With RPBE//r2SCAN+rVV10, we obtain for the reaction SiH2CH3* → SiH* + CH4(g) (elimination from an adsorbed fragment; the group's CH3 leaves with one of its own H atoms) at two bonded surface atoms (Ge-SiH2CH3 and Ge-H) on otherwise hydrogen-terminated Ge(110) surface (surface cell area 1.36 nm²) (remark: not checked against measurements) an E$_a$, largest rise from a local minimum to a saddle point of 2.63 eV.
With HSE06-D3(BJ)//r2SCAN+rVV10, we obtain for the reaction O-H* + Ta(NtBu)(NMe2)3 → O-Ta(NtBu)(NMe2)2* + HNMe2 (first ligand exchange) on α-cristobalite SiO$_2$(101) with a single-silanol surface concentration of 4.9 × 10¹⁴ cm⁻² (1.63 nm² surface cell) (remark: r2SCAN+rVV10 missed its lab check on barriers; a barrierless path may exist; a lower path may exist) an E(TS) − E(adsorbed reactants) of 0.13 eV, a transition-state energy relative to the separated reactants of -1.11 eV, a ΔE‡_rev (adsorbed products → TS) of 1.30 eV and an effective activation barrier E$_{eff}$ (maximum height of any state above any preceding state, desorption included) of 0.86 eV.
With HSE06-D3(BJ)//r2SCAN+rVV10 with a ωB97M-V cluster correction, we obtain for the etch step (*N)2(*NH)GeF + HF(g) + H2O(g) → (*N)2GeF2···*NH2 + H2O(g) (HF adding across the Ge-N back bond (to *NH), with H2O as the proton's relay; Ge in place of the reacting Si atom) on β-Si3N4(0001) with 6.0 NH2 and 6.0 NH per nm² (1.50 nm² cell) (remark: r2SCAN+rVV10 missed its lab check on barriers; a proton is already shared or passed in the adsorbed state) an E(TS) − E(adsorbed reactants) of 1.29 eV and a ΔE$_{overall}$ (maximum of later-state minus earlier-state energy, incl. desorption) of 1.29 eV.